rhombohedral Al3 As5 Ga2 (R3m), (11-20) face, d_slab = 8.1 Å | GGA-PBEsol | E_vac − E_VBM: 5.14 eV